Calculated properties

1. dhcp Co (space group P63/mmc), (0001) surface, 6.0 Å film: DFT (LDA) (remark: doubtful: it includes the strain energy of another functional's geometry) γ_surf 2.8 J/m2 [measured: Co (phase not stated): mean surface energy 2.282 J/m² (high temperature, printed temperature unit doubtful)]
2. In2Ga2Se3Te (space group P3m1, trigonal): PBE+D3(BJ) theoretical energy separation between the highest filled and lowest empty states 0.193 eV
3. CO2 (space group P6222): PBE+D3 theoretical electronic band gap 6.3 eV
4. Heusler TiFe2Sn (space group Fm-3m), (110) surface, 6.3 Å film: MACE-MPA-0 (machine-learned potential) γ_surf 1.8 J/m2
5. Sn3GeS6Se2 (space group C2/m, monoclinic): DFT (LDA) K_0 46 GPa
6. ordered As2S1.5Se1.5 (space group Cm, monoclinic), isolated sheet, 2 layers: PBE+D3(BJ) cleavage energy E_cl 0.5 J/m2
7. TiSi(010) (space group Cmmm, orthorhombic), 10.3 Å film: LDA (VWN) theoretical electronic band gap 0.0 eV [measured: bulk TiSi (Pnma): band gap 0 eV (metallic, no gap)]
8. GaS (space group P63mc, hexagonal), P(S) center (site 1 of 4), 1 in 24: DFT (LDA) (remark: doubtful) net spin magnetisation per cell 0.000 Bohr magnetons, maximum local spin moment 0.000 Bohr magnetons
9. ordered Hg0.5Zn0.5Te (space group R3m, rhombohedral), Al(Zn) center, 1 in 7: DFT (PBEsol) theoretical energy separation between the highest filled and lowest empty states 0.000 eV
10. TaV(100) (space group P21/m, monoclinic), 11.0 Å film: SevenNet-0 (machine-learned potential) γ_surf 2.9 J/m2
11. MoCoNiSi3(11-20) (space group R3m, rhombohedral), 5.7 Å film: DFT (PBEsol) γ_surf 2.2 J/m2
12. LiMg2Pt (space group R-3m, rhombohedral), Mg(Li) (q = 0) center, under +2% of biaxial strain in the (111) plane, 32-atom cell, from the pure elements: DFT (PBE) defect formation energy 0.4 eV